First-principles data

diamond cubic Si in Fd-3m, interstitial Ta, charge +2, spin 3/2, about Td symmetry, nucleus: Si with 4 Si at 2.35 to 2.36 Å, 6.1 Å from the atom with the most spin, mean of 24 alike / hybrid DFT (HSE06) (remark: sensitive to the k-mesh; the isotropic part lacks core polarization) / isotropic part of the ²⁹Si hyperfine tensor: -1.73 MHz / anisotropic ²⁹Si hyperfine constant b (A∥ = a + 2b): -0.29 MHz